Computed values

| Formula | Symmetry | System | expt. | Functional | Remark | Result |
|---|---|---|---|---|---|---|
| AgF₃Li₂ | P3̄m1 | - | - | r²SCAN | - | electron effective mass 1.18 m_e |
| Au₄BiIn₂Sb | Fmmm | - | - | AM05 | doubtful: it relaxed to a cell whose proportions differ from the given one's by over 8% | density of states within about 0.2 eV of the Fermi level 0.393 states/eV per atom |
| Na₂O₃U | C2/m | - | - | mBEEF | doubtful: the cell isn't fully relaxed | largest spin moment on one atom 2.019 μB |
| Pb₅S₅SnTe | P3m1 | (0001) in-plane biaxial strain of -0.5% | - | rev-vdW-DF2 | - | density of states within about 0.4 eV of the Fermi level 0.067 states/eV per atom; energy relative to the unstrained cell 0.354 meV/atom; mean in-plane stress, positive in tension -0.336 GPa |
| Al₄Co₄NbTaTi₂ | Cm | (001) in-plane biaxial strain of +1.5% | - | GGA-PBEsol | - | density of states within about 0.4 eV of the Fermi level 0.757 states/eV per atom; energy relative to the unstrained cell 4.919 meV/atom; mean in-plane stress, positive in tension 3.810 GPa |
| C₈H₆I₄ | P1̄ | - | - | DFT-LDA | doubtful: it includes the strain energy of another functional's geometry | formation energy -0.04 eV/atom |
| Ag₂SeSiSrTe₃ | P1 | - | - | TASK | - | hole mass (harmonic mean over directions) 0.307 m_e |
| Hf₄S₄Se₆Sn | P3m1 | [11̄00] axis strained uniaxially by +3% | - | r2SCAN+rVV10 | - | calculated smallest direct gap 1.222 eV |
| BrCl₃Cs₂Ge | I4mm | in the Cs₂SnCl₃Br lattice | - | r²SCAN | - | hole mass (harmonic mean over directions) 0.395 m_e |
| Fe₂Ni₉Si | P4/mmm | - | - | HSE | - | magnetic moment 1.16 μB/atom |
| C₆H₈N₂O₄ | P2₁/c | - | - | r2SCAN+D4 | - | formation energy -0.46 eV/atom |
| Al₅Gd₃O₁₂ | Ia3̄d | in the Gd₃Ga₅O₁₂ lattice | - | GGA-PBEsol | - | magnetic moment 1.05 μB/atom |
| Fe₄Mn₄Pt | I4/mmm | - | - | GGA-PBEsol | - | density of states within about 0.2 eV of the Fermi level 1.321 states/eV per atom; spin polarisation near the Fermi level -6.66 %; largest spin moment on one atom 1.405 μB |
| Al₄As₃P | Amm2 | - | - | WC | without LO-TO splitting | highest zone-center phonon 400 cm-1 |
| AlHO₅Se | C2/c | - | - | GGA-PBEsol | - | formation energy -1.53 eV/atom |
| In₃Pt₇ | C2/m | [010] axis strained uniaxially by -1.6% | - | r²SCAN | - | longest distance from In to its first shell of neighbours 3.113 Å; mean transverse strain 0.666 % |
| Ge₂S₃Sn₄Te₃ | P3m1 | - | - | mBEEF | doubtful: it includes the strain energy of another functional's geometry | formation energy -0.16 eV/atom |
| Ag₃KO₆Rb₂ | C2/m | - | - | r²SCAN | - | formation energy -0.79 eV/atom |
| AlH₆KOs | P312 | - | - | GGA-PBEsol | - | calculated band gap 2.53 eV |
| AsU | P6₃/mmc | - | AsU (Fm-3m): ordered moment 2.2 μB (for U) | WC | - | density of states within about 0.2 eV of the Fermi level 3.111 states/eV per atom; mean Fermi velocity 0.726 10⁵ m/s; spin polarisation near the Fermi level 88.66 %; largest spin moment on one atom 2.194 μB |
| Li₂O₄U | Cmmm | - | - | HSE | - | calculated smallest direct gap 3.979 eV |
| C20H14N2S6 | P21/c | at 4.5 GPa | - | HSE06+D3(BJ) | - | calculated band gap 1.19 eV |
| CrMo₂N₅W₂ | P3m1 | under 5 GPa | - | r²SCAN | - | lattice constant a 2.826 Å; lattice constant c 27.99 Å; density 11.70 g/cm³; mean distance to the nearest neighbour 2.129 Å; shortest distance from N to its first shell of neighbours 2.055 Å; longest distance from N to its first shell of neighbours 2.213 Å |
| C4H8I4Sn | P-421c | +1.5% biaxial strain in the (110) plane, other dimensions held | - | HSE06+D3 | - | mean distance to the nearest neighbour 1.397 Å; shortest distance from H to its first shell of neighbours 1.087 Å; longest distance from H to its first shell of neighbours 1.088 Å |